{"formula": "sapphire (alumina)", "case": "pair made of a substitutional Zr impurity at the Al site and a substitutional Mg impurity at the Al site, charge +1, spin 1/2, about C1 symmetry, nucleus: Zr with 6 O at 1.98 to 2.18 Å, part of the defect, 4.33 Å from the atom with the most spin", "xc": "PBEsol on HSE06 geometries", "quadrupole coupling eQVzz/h of ⁹¹Zr [MHz]": -36.0, "net spin on the atom (in its Voronoi cell) [electrons]": 0.000}
{"formula": "Mn-substituted Si site at the tetragonal MoSi2(110)–β-Si3N4(0001) coincidence-lattice interface", "case": "one solute atom per 0.53 nm², matched at 3:1 surface cells, rotated by 29.9°, Si3N4 strained by 3.1% and 2.8%", "xc": "RPBE", "remark": "the same calculation in r2SCAN missed its lab check; an idealized interface, with no sites tried inside the Si3N4; the fracture surfaces are metastable", "Rice-Wang change in the work of separation per solute atom (negative if embrittling) (solute on the MoSi2 fracture surface) [eV]": -0.16}
{"formula": "intermediate in the aqueous cleavage of the Si-O bond of Si(OSiH3)3-OSiH3 (a cluster model of SiO2) by HO2⁻ (keeping its O-O bond)", "case": "3 further explicit waters, etchant at 1 mol/L, associative path; at this point: adduct", "xc": "B3LYP-D4/C-PCM", "Si-O distance (bond to the leaving group) [Å]": 1.667}
{"formula": "the aqueous cleavage of the Si-Si bond of SiF3-SiH3 (a cluster model of silicon) by water (helped by H3PO4)", "case": "3 further explicit waters, etchant at 1 mol/L, associative path", "xc": "r2SCAN-D4/SMD//B3LYP-D4", "remark": "this method missed its lab check", "Gibbs energy barrier at 25 °C (largest rise from the reactants or any minimum reached first) [kJ/mol]": 105.2, "log10 of the Eyring rate per bond in s⁻¹ (25 °C, 1 mol/L of etchant)": -5.6}
{"formula": "wurtzite-type ZnS with cadmium substituted on 4.17% of the cation sites", "case": "stress-free, one quasi-random Zn46Cd2S48 cell", "xc": "HSE06", "remark": "this method missed its lab check", "calculated band gap (counting any defect levels) [eV]": 3.28}
{"formula": "reaction of aqueous HF with Si(SiH3)3-H (a cluster model of silicon) that breaks the Si-H bond", "case": "6 further explicit waters, etchant at 1 mol/L, associative path", "xc": "ωB97M-V/SMD//B3LYP-D4", "remark": "this method missed its lab check", "Gibbs energy barrier at 25 °C (largest rise from the reactants or any minimum reached first) [kJ/mol]": 94.9, "log10 of the Eyring rate per bond in s⁻¹ (25 °C, 1 mol/L of etchant)": -3.8, "log10 of the second-order Eyring rate constant per bond in L mol⁻¹ s⁻¹ (25 °C, dilute limit)": -3.8}
{"formula": "rhombohedral yttrium oxyfluoride", "sg": "#166", "case": "substitutional Fe impurity at the Y site", "xc": "HSE06", "remark": "this method missed its lab check", "lowest stable charge [e]": -2}
{"formula": "(110) surface of silicon with every outermost atom terminated by a single hydrogen atom", "case": "etch step (*Si)(*SiH)Si(OH)2 + H2O(g) + NH3(g) → (*Si)Si(OH)3 + *SiH2 + NH3(g) (H2O breaking the Si-Si chain bond, with NH3 as the proton's relay; once the site has reacted with 1 H2O), 1.25 nm² cell", "xc": "r2SCAN+rVV10", "remark": "this method missed its lab check on barriers; a higher saddle may lie on the way; other bonds change too; the saddle covers only a later part of the step", "activation barrier (from an intermediate) [eV]": 1.61, "transition-state energy (relative to the separated reactants) [eV]": 0.40}
{"formula": "bare GaN(10-10)", "case": "ordered monolayer of the thiol C10H5F17S (R-SH → RS* + H*, R = 1H,1H,2H,2H-perfluorodecyl, H* on a surface anion), 3.04 molecules per nm², 1 per cell", "xc": "rev-vdW-DF2", "number of gauche bonds in the tails [per cell]": 0, "mean number of bonds to the surface [per molecule]": 2, "mean bond length from the molecule's S to the surface's Ga [Å]": 2.50}
{"formula": "purple plague", "sg": "#225", "case": "substitutional Co impurity at the Al site, rich limits set by the pure elements or spontaneous vacancies, ignoring other compounds", "xc": "r2SCAN", "remark": "not checked against measurements", "solution energy (Au-rich, Co from bulk Co) [eV]": 0.89, "solution energy (Al-rich, Co from bulk Co) [eV]": 1.61}
{"formula": "the aqueous cleavage of the Si-O bond of Si(OH)2F-OSi(OH)3 (a cluster model of SiO2) by HF2⁻", "case": "6 further explicit waters, etchant at 1 mol/L, associative path", "xc": "PBE0-D3(BJ)/SMD//B3LYP-D4", "remark": "this method missed its lab check", "Gibbs energy barrier at 25 °C (largest rise from the reactants or any minimum reached first) [kJ/mol]": 50.4, "log10 of the Eyring rate per bond in s⁻¹ (25 °C, 1 mol/L of etchant)": 4.0}
{"formula": "a Ge vacancy near the interface of GeO2 on Ge(001)", "case": "0.9 Å into the Ge from interface 1, at a site bonded to 2 Ge + 2 O, Fermi level at the VBM of Ge, against Ge", "xc": "r2SCAN", "remark": "one site in one model; the defect moves or rebonds away from this site; includes a wider rearrangement of the stack; not converged with the cell's size; not checked against measurements", "formation energy (charge 0) [eV]": 1.25}
{"formula": "gas-phase reaction ZnCl(O2CH) → ZnCl + O2CH", "xc": "CCSD(T)//PBE0-D3(BJ)", "remark": "not checked against measurements; a large T1 diagnostic; the program warned about an electronic state", "bond dissociation enthalpy at 298 K [kJ/mol]": 453.8}
{"formula": "uncoated beta-Mo2N(001)", "case": "ordered monolayer of the thiol C12H26S (R-SH → RS* + ½ H2, R = dodecyl), 5.54 molecules per nm², 1 per cell", "xc": "rev-vdW-DF2", "remark": "this kind of calculation missed its lab check; r2SCAN+rVV10's magnetism here may be an artefact; such changes were mostly too negative", "change in work function on coating [eV]": -0.71}
{"formula": "WBr5/B2H6 thermal ALD process for W on W(110)", "case": "doses: 10 Pa for 2 s then 100 Pa for 10 s, with 5 s purges", "xc": "a mean-field microkinetic model on optB88-vdW//rev-vdW-DF2 (worse than guessing on published processes)", "remark": "this model missed its lab check; self-limited growth, with solid W2B favoured", "net W growth per cycle (400 °C) [atoms/nm²]": 10}
{"formula": "AlCTi2", "sg": "#194", "case": "Re diffusion via vacancies, on Al's site, paired with a vacancy of Al", "xc": "PBEsol on r2SCAN geometries", "remark": "the same calculation in r2SCAN missed its lab check; diffusion in real samples may be far faster", "activation energy of diffusion with equilibrium vacancies (against bulk Al) [eV]": 3.61}
{"formula": "the reaction SiH2Cl2* → SiH2Cl* + Cl* on Si-terminated tetragonal WSi2(112) precovered with 6.4 Br per nm²", "case": "1.24 nm² cell", "xc": "harmonic transition-state theory on rev-vdW-DF2", "remark": "this method missed its lab check on clean surfaces' barriers; the surface itself rearranges; the layer rearranges into a higher form than its reference, and a lower one may exist; the layer has a lower arrangement that the search missed", "log10 of the backward rate constant in s⁻¹ (300 °C, per site at unit coverages)": -3.5}
{"formula": "amorphous 2:1:3 indium-gallium-zinc oxide", "case": "O atom (bonded to 1 In and 3 Zn at 1.92 to 2.20 Å), defect-free, quenched sample 4", "xc": "r2SCAN", "remark": "such values missed their lab check; a learned potential made the glass", "quadrupole coupling C_Q of ¹⁷O [MHz]": 1.79, "field-gradient asymmetry η": 0.28}
{"formula": "pristine copper (111) substrate", "case": "C atom (bonded to H and 2 C, and to Cu of the surface; one of 3 alike) of intact adsorbed (1,3-cyclohexadiene)(methylcyclopentadienyl)iridium, coverage 0.67 per nm²", "xc": "r2SCAN on r2SCAN+rVV10 geometries", "remark": "partly dissociated, with a bond stretched by over 18%", "Bader charge of C (ground state) [e]": -0.12, "Bader charge of C (with the core hole, counting its charge) [e]": -1.23, "adsorbate's gain of Bader electrons with the core hole (which overstates the charge transfer)": 0.79, "range of the initial-state C 1s shifts over the like atoms (highest less lowest) [eV]": 0.36}
{"formula": "gaseous SiHF3", "case": "name: trifluorosilane", "xc": "G0W0@ωB97X-D3(BJ)//ωB97X-D3(BJ)", "remark": "not checked against measurements", "binding energy of occupied level 7 (counted from the highest, with levels of like energy grouped) [eV]": 20.8, "binding energy of occupied level 8 (counted from the highest, with levels of like energy grouped) [eV]": 38.2, "binding energy of occupied level 9 (counted from the highest, with levels of like energy grouped) [eV]": 38.9}
{"formula": "ZrO2:(Ba,W) in the polar Pca2₁ phase, on 6.25% and 6.25% of cation sites respectively", "case": "stress-free, one quasi-random Zr28Ba2W2O64 cell, uniform polarization reversal with the polar and spacer layers swapping roles", "xc": "r2SCAN+rVV10", "remark": "this method missed its lab check; real films switch at far lower fields", "intrinsic coercive field from the path's steepest slope (forward) [MV/cm]": 6.3, "intrinsic coercive field from the path's steepest slope (backward) [MV/cm]": 8.8}
{"formula": "a regular Al-O bond near the interface of amorphous Al2O3 on SnO(001)", "case": "0.4 Å into the amorphous Al2O3 from interface 1, total charge 0, reaction: Al-O + HF → Al-F + H-O", "xc": "HISS", "remark": "one path at one site in one model; the bonds that change differ from those named; an end point may not be fully relaxed; may include a change elsewhere in the stack; more than one step, with one saddle converged; HSE06 and r2SCAN have different tops; not checked against measurements", "reverse barrier [eV]": 1.15}
{"formula": "tungsten mononitride", "sg": "#221", "case": "Os interstitial", "xc": "PBEsol on r2SCAN geometries", "remark": "not checked against measurements; a lower, disordered structure isn't counted; a lower resting form isn't counted; it pushes an atom of W off its site", "solution energy (against bulk Os) [eV]": 2.07}
{"formula": "reaction RhCp(CO)2* → Rh(cyclo[CCHCHCHCH])(CO)2* + H* on Rh(211) precovered with 7.9 O per nm²", "case": "1.78 nm² cell", "xc": "rev-vdW-DF2", "remark": "this method missed its lab check on clean surfaces' barriers; the layer rearranges into a higher form than its reference, and a lower one may exist", "energy of the transition state relative to the gas-phase reactant [eV]": -1.34}
{"formula": "hydroxylated (0001) surface of hexagonal La2O3 with 10.0 OH groups per nm²", "case": "C atom (in C2H3O2; bonded to 2 O and C) of the adsorbed product of the step OH* + AcOH → OAc* + H2O, coverage 0.83 per nm²", "xc": "r2SCAN on r2SCAN+rVV10 geometries", "remark": "one of several forms of this termination; the surface is metastable, as it has a lower form; the product may have lower forms", "Bader charge of C (ground state) [e]": 1.66}
{"formula": "amorphous Si2N2O surface with 1.7 NH2/nm², 3.4 OH/nm² and 3.4 NH/nm²", "case": "etch step (*N)(*O)2SiF + HF(g) + H2O(g) → (*N)(*O)SiF2 + *OH + H2O(g) (HF breaking the Si-O back bond, with H2O as the proton's relay), at the Si that starts bonded to F at 1.59, O at 1.62, O at 1.62 and N at 1.70 Å, whose 1.62 Å bond breaks, 1.18 nm² cell", "xc": "transition-state theory on RPBE//r2SCAN+rVV10", "remark": "r2SCAN+rVV10 missed its lab check on barriers; a higher saddle may lie on the way; a lower path may exist; its edge-sharing tetrahedra may be unusually reactive; one patch of a glass that a learned potential made; one site of one small amorphous model; the surface is metastable, as it has a lower form", "log10 of the rate constant of crossing the barrier in s⁻¹ (from the adsorbed state, 25 °C)": -24.7, "log10 of the rate constant of crossing the barrier in s⁻¹ (from the adsorbed state, 250 °C)": -9.1, "log10 of the rate constant of crossing the barrier in s⁻¹ (from the adsorbed state, 600 °C)": -0.9}
{"formula": "tetragonal (P42/nmc) Hf0.25Zr0.75O2 with La on 12.5% of the cation sites and compensating vacancies on 3.12% of the O sites", "case": "stress-free, one quasi-random Zr21Hf7La4O62 cell", "xc": "LDA", "remark": "the same calculation in r2SCAN+rVV10 missed its lab check; the polar phase is strongly distorted; the tetragonal cell is distorted, and is tetragonal only on average", "energy relative to the polar Pca21 phase [meV per formula unit]": -39.8}
{"formula": "low-density amorphous InGaZnO4 (4.75 g/cm³) with an O vacancy", "case": "168-atom sample no. 8", "xc": "HSE06 (relaxed in HSE06) + transition-state theory with r2SCAN prefactors", "remark": "a learned potential made the glass; not checked against measurements; corrected for the glass's own relaxation; a lower path may be missing", "activation energy of the defect's diffusivity (charge +2, 100 to 400 °C) [eV]": 1.35, "log10 of the diffusivity's Arrhenius prefactor in cm²/s (charge +2, 100 to 400 °C)": -2.6}
{"formula": "gas-phase dissociation CoFCl(tmeda) → CoF(tmeda) + Cl", "case": "tmeda: tetramethylethylenediamine", "xc": "r2SCAN-D4//ωB97X-D3(BJ)", "remark": "not checked against measurements", "bond dissociation energy at 0 K [eV]": 4.43}
{"formula": "NbBr5 adsorbed on Si-terminated NbSi2(10-12) precovered with 5.2 I per nm²", "case": "1.53 nm² cell", "xc": "rev-vdW-DF2", "remark": "a rough estimate, and no saddle; the path's top lies elsewhere", "energy to press the molecule through the layer, relative to the gas [eV]": 0.24}
{"formula": "a C vacancy with added 4 H near the interface of nitrided SiO2 on the polar faces of 4H-SiC", "case": "3.8 Å into the 4H-SiC from interface 1, the Si face, (0001), of 4H-SiC against nitrided SiO2", "xc": "HSE06", "remark": "one site in one model; this method missed its lab check", "transition level above valence band of 4H-SiC (+2/0) [eV]": 0.67}
{"formula": "a-As2Se3", "case": "one HF molecule, at one cell's lowest site, centred 2.72 Å from the nearest atom of the undisturbed glass, closest contact H to Se 2.17 Å", "xc": "r2SCAN+rVV10", "remark": "not checked against measurements; a learned potential made the glass", "solution energy (from the free gas, negative if bound) [eV]": -0.50, "zero-point correction to the solution energy [eV]": 0.05}